LuAl (Pm-3m), -1.6% uniaxial strain along [001]
functional: r2SCAN meta-GGA
D(E) averaged from about 0.2 eV below to about 0.2 eV above E_F: 0.366 states/eV per atom
average Fermi velocity: 6.903 10⁵ m/s
strain energy per atom: 0.802 meV/atom
uniaxial normal stress (compression negative): -0.700 GPa